## thermal ALD of Ru on Ru(0001) from Ru(MeCp)2, then O3, doses: 10 Pa for 2 s then 100 Pa for 10 s, with 5 s purges
a mean-field microkinetic model on r2SCAN+rVV10//rev-vdW-DF2 (worse than guessing on published processes) results
remark: this model missed its lab check; the model has no sink for the precursor's carbon, so any that stays limits growth; self-limited growth
net number of Ru atoms deposited per unit area per cycle at 400 °C: 1.7 atoms/nm²